{"compound": "amorphous In-Ga-Zn-O (In:Ga:Zn = 4:2:3)", "system": "In atom (bonded to 6 O at 2.10 to 2.32 Å) (the higher in coupling of 2 such), quenched sample no. 5, free of defects", "method": "LAK on r2SCAN geometries", "remark": "such values missed their lab check, which had only other elements; a learned potential made the glass", "¹¹⁵In NMR quadrupolar coupling parameter C_Q [MHz]": -141}
{"compound": "a-InGaZnO4 (low density, 4.75 g/cc)", "system": "In atom (bonded to 5 O and 1 H; to 6 O without the defect; 2.12 Å from the defect) at an O vacancy holding one H (charge +1; as H on metal; the missing O was bonded to 3 In; nearest metals In at 1.9 Å, In at 2.1 Å, In at 2.1 Å, Zn at 3.2 Å and Zn at 3.4 Å)", "method": "LAK on r2SCAN geometries", "remark": "such values missed their lab check, which had only other elements; a learned potential made the glass", "¹¹⁵In NMR quadrupolar coupling parameter C_Q [MHz]": -238}
{"compound": "non-crystalline In-Ga oxide of metal composition In:Ga = 3:1", "system": "In atom (bonded to 6 O; 3.73 Å from the defect) at an O vacancy holding one H (charge -1; as H on metal; the missing O was bonded to 2 In and 2 Ga; nearest metals Ga at 2.0 Å, In at 2.2 Å, In at 2.4 Å, Ga at 2.5 Å and Ga at 3.3 Å)", "method": "HSE06 on r2SCAN geometries", "remark": "such values missed their lab check, which had only other elements; a learned potential made the glass; it may ionize in a larger cell; metals trap two of the electrons, and in HSE06 such forms are almost never as stable as charge +1; includes a lasting rearrangement of the glass", "¹¹⁵In NMR quadrupolar coupling parameter C_Q [MHz]": -103}
{"compound": "In2O3 (amorphous)", "system": "In atom (bonded to 5 O; to 6 O without the defect; 2.74 Å from the defect) at an O vacancy (charge +2; the missing O was bonded to 4 In; nearest metals In at 2.1 Å, In at 2.2 Å, In at 2.3 Å, In at 2.7 Å and In at 3.5 Å)", "method": "LAK on r2SCAN geometries", "remark": "such values missed their lab check, which had only other elements; a learned potential made the glass; the structure isn't a minimum in HSE06; includes a lasting rearrangement of the glass", "¹¹⁵In NMR quadrupolar coupling parameter C_Q [MHz]": 238}
{"compound": "amorphous In-Ga-Zn-O (In:Ga:Zn = 2:2:1)", "system": "In atom (bonded to 6 O at 2.11 to 2.54 Å), quenched sample no. 3, free of defects", "method": "LAK on r2SCAN geometries", "remark": "such values missed their lab check, which had only other elements; a learned potential made the glass", "¹¹⁵In NMR quadrupolar coupling parameter C_Q [MHz]": -114}
{"compound": "amorphous In-Ga-Zn-O (In:Ga:Zn = 4:1:1)", "system": "In atom (bonded to 5 O at 2.08 to 2.27 Å), quenched sample no. 2, free of defects", "method": "r2SCAN with semicore states", "remark": "such values missed their lab check, which had only other elements; a learned potential made the glass", "¹¹⁵In NMR quadrupolar coupling parameter C_Q [MHz]": -104}
{"compound": "amorphous In-Ga-Zn-O (In:Ga:Zn = 3:1:2)", "system": "In atom (bonded to 5 O and 1 H; to 6 O without the defect; 1.96 Å from the defect) at an O vacancy holding one H (charge +1; as H on metal; the missing O was bonded to 2 In, 1 Ga and 1 Zn; nearest metals Zn at 1.8 Å, In at 2.0 Å, In at 2.1 Å, Ga at 2.8 Å and Ga at 3.5 Å)", "method": "r2SCAN meta-GGA", "remark": "such values missed their lab check, which had only other elements; a learned potential made the glass", "¹¹⁵In NMR quadrupolar coupling parameter C_Q [MHz]": 205, "η (EFG)": 0.71}
{"compound": "amorphous In-Ga-Zn-O (In:Ga:Zn = 5:1:3)", "system": "In atom (bonded to 5 O; 2.88 Å from the defect) at interstitial H (charge +1; as a hydroxyl; nearest metals Zn at 2.4 Å, In at 2.7 Å, In at 2.9 Å, In at 2.9 Å and In at 2.9 Å)", "method": "HSE06 on r2SCAN geometries", "remark": "such values missed their lab check, which had only other elements; a learned potential made the glass; includes a lasting rearrangement of the glass", "¹¹⁵In NMR quadrupolar coupling parameter C_Q [MHz]": -310}
{"compound": "amorphous In-Zn oxide (In:Zn = 1:1)", "system": "In atom (bonded to 6 O at 2.13 to 2.36 Å), defect-free, quenched sample 2", "method": "HSE06 on r2SCAN geometries", "remark": "such values missed their lab check, which had only other elements; a learned potential made the glass", "¹¹⁵In NMR quadrupolar coupling parameter C_Q [MHz]": -217}
{"compound": "amorphous In-Ga-Zn-O (In:Ga:Zn = 2:1:2)", "system": "In atom (bonded to 5 O; 3.54 Å from the defect) at an O vacancy (charge 0; the missing O was bonded to 2 In, 1 Ga and 1 Zn; nearest metals Zn at 1.5 Å, In at 1.9 Å, Ga at 2.5 Å, In at 2.6 Å and Zn at 3.1 Å)", "method": "r2SCAN meta-GGA", "remark": "such values missed their lab check, which had only other elements; a learned potential made the glass", "¹¹⁵In NMR quadrupolar coupling parameter C_Q [MHz]": 257, "η (EFG)": 0.58}
{"compound": "amorphous In-Ga-Zn-O (In:Ga:Zn = 2:1:1)", "system": "In atom (with a share of the trapped electrons; neighbours O at 2.12, 2.15, 2.18 and 2.29 Å; nearest metal Ga at 2.66 Å; 1.68 Å from the defect) at an O vacancy holding one H (charge -1; as H on metal; the missing O was bonded to 3 In and 1 Zn; nearest metals Ga at 1.6 Å, In at 1.7 Å, In at 2.4 Å, Zn at 3.0 Å and In at 3.6 Å)", "method": "r2SCAN meta-GGA", "remark": "such values missed their lab check, which had only other elements; a learned potential made the glass; metals trap two of the electrons, and in HSE06 such forms are almost never as stable as charge +1", "¹¹⁵In NMR quadrupolar coupling parameter C_Q [MHz]": -205, "η (EFG)": 0.52}
{"compound": "amorphous In-Ga-Zn-O (In:Ga:Zn = 3:1:1)", "system": "In atom (bonded to 6 O; to 5 O without the defect; 2.79 Å from the defect) at interstitial H (charge +1; as a hydroxyl; nearest metals In at 2.5 Å, Zn at 2.6 Å, In at 2.8 Å, In at 2.8 Å and Zn at 2.8 Å)", "method": "LAK on r2SCAN geometries", "remark": "such values missed their lab check, which had only other elements; a learned potential made the glass; includes a lasting rearrangement of the glass; the sign means little, as η is near 1", "¹¹⁵In NMR quadrupolar coupling parameter C_Q [MHz]": -106}
{"compound": "amorphous In-Ga-Zn-O (In:Ga:Zn = 10:1:1)", "system": "In atom (bonded to 6 O; to 5 O without the defect; 3.37 Å from the defect) at an O vacancy (charge +2; the missing O was bonded to 3 In; nearest metals In at 2.3 Å, In at 2.3 Å, In at 2.5 Å, In at 3.1 Å and In at 3.2 Å)", "method": "HSE06 on r2SCAN geometries", "remark": "such values missed their lab check, which had only other elements; a learned potential made the glass", "¹¹⁵In NMR quadrupolar coupling parameter C_Q [MHz]": 100}
{"compound": "amorphous In-Ga oxide (In:Ga = 1:1)", "system": "In atom (bonded to 5 O; 3.21 Å from the defect) at an O vacancy (charge +2; the missing O was bonded to 2 In and 1 Ga; nearest metals In at 2.1 Å, Ga at 2.5 Å, In at 2.6 Å, In at 3.2 Å and In at 3.3 Å)", "method": "LAK on r2SCAN geometries", "remark": "such values missed their lab check, which had only other elements; a learned potential made the glass; includes a lasting rearrangement of the glass", "¹¹⁵In NMR quadrupolar coupling parameter C_Q [MHz]": 262}
{"compound": "amorphous In-Ga-Zn oxide (In:Ga:Zn = 1:2:1)", "system": "In atom (bonded to 5 O; 3.95 Å from the defect) at an O vacancy holding one H (charge +1; as H on metal; the missing O was bonded to 1 In, 2 Ga and 1 Zn; nearest metals Ga at 1.8 Å, In at 2.0 Å, Ga at 2.5 Å, Zn at 2.6 Å and Ga at 3.7 Å)", "method": "HSE06 on r2SCAN geometries", "remark": "such values missed their lab check, which had only other elements; a learned potential made the glass", "¹¹⁵In NMR quadrupolar coupling parameter C_Q [MHz]": 304}
{"compound": "amorphous In-Ga-Zn-O (In:Ga:Zn = 2:3:1)", "system": "In atom (bonded to 6 O at 2.09 to 2.25 Å), quenched sample no. 2, free of defects", "method": "r2SCAN with semicore states", "remark": "such values missed their lab check, which had only other elements; a learned potential made the glass", "¹¹⁵In NMR quadrupolar coupling parameter C_Q [MHz]": 212}
{"compound": "amorphous In-Ga-Zn-O (In:Ga:Zn = 1:1:2)", "system": "In atom (neighbours O at 2.09, 2.12, 2.14 and 2.20 Å; H at 1.85 Å; nearest metal Zn at 2.97 Å; 1.85 Å from the defect) at an O vacancy holding one H (charge +1; as H on metal; the missing O was bonded to 1 In, 1 Ga and 2 Zn; nearest metals Zn at 1.6 Å, In at 2.0 Å, Ga at 2.5 Å, Zn at 3.1 Å and Zn at 3.3 Å)", "method": "HSE06 on r2SCAN geometries", "remark": "such values missed their lab check, which had only other elements; a learned potential made the glass; includes a lasting rearrangement of the glass", "¹¹⁵In NMR quadrupolar coupling parameter C_Q [MHz]": 154, "η (EFG)": 0.61}